Simulation summary

At the DSH+SOC level, ClHg2N [P63/mmc, hexagonal] shows a theoretical band gap of 3.4 eV.